ScTiCu4ZnGa (No. 123) was studied in r²SCAN, where its electrons per atom (filled shells, Sc 3d) equals 2.2, its band centre from the Fermi level (filled shells, Sc 3d) equals -2.22 eV, its electrons per atom (filled shells, Ti 3d) equals 3.1, its band centre from the Fermi level (filled shells, Ti 3d) equals -2.01 eV, its electrons per atom (filled shells, Cu 3d) equals 9.7 and its band centre from the Fermi level (filled shells, Cu 3d) equals -3.51 eV.
Ba2Ac2Fe4O11 (No. 65) was studied in r2SCAN+U, where its calculated least direct gap equals 2.55 eV and its calculated band gap with spin-orbit coupling equals 2.27 eV.
Within r²SCAN, MgZrNiZn (F-43m) is found to have an electrons per atom (filled shells, Zr 4d) of 3.8, a band centre from the Fermi level (filled shells, Zr 4d) of -1.89 eV, an electrons per atom (filled shells, Ni 3d) of 8.9, a band centre from the Fermi level (filled shells, Ni 3d) of -1.69 eV, an electrons per atom (filled shells, Zn 3d) of 9.9 and a band centre from the Fermi level (filled shells, Zn 3d) of -7.42 eV.
Within r²SCAN, Hg1201 (No. 123) is found to have a mean spins with what they induce (Cu) of 0.58 μB.
NiRhSn2 (Pnnm) was studied in r²SCAN, where its plasma frequency equals 5.72 eV, its rms Fermi velocity equals 7.22 ×10⁵ m/s, its resistivity times mean free path equals 11.3 ×10⁻¹⁶ Ω m², its lowest plasma frequency equals 4.12 eV, its highest plasma frequency equals 6.50 eV and its resistivity times mean free path along best axis equals 9.03 ×10⁻¹⁶ Ω m².
Within r²SCAN, Y2Ti2SiO9 (C2/m) is found to have a volume of 11.5 Å³/atom.
Pb2MnReO6 (No. 107) was studied in r2SCAN+U shifted to the HSE06 gap, where its calculated onset above band gap equals 0.69 eV, its onset of direct absorption at 10 per μm equals 2.04 eV, its direct absorption at 589 nm equals 14 per μm and its efficiency of an ideal solar cell 0.5 μm thick by direct absorption equals 13.1 %.
TmCuW2O8 (No. 13) was studied in r²SCAN, where its electrons per atom (filled shells, Tm 5d) equals 1.1, its band centre from the valence band top (filled shells, Tm 5d) equals -5.89 eV, its electrons per atom (filled shells, Cu 3d) equals 9.7, its band centre from the valence band top (filled shells, Cu 3d) equals -0.81 eV, its electrons per atom (filled shells, W 5d) equals 3.1 and its band centre from the valence band top (filled shells, W 5d) equals -6.69 eV.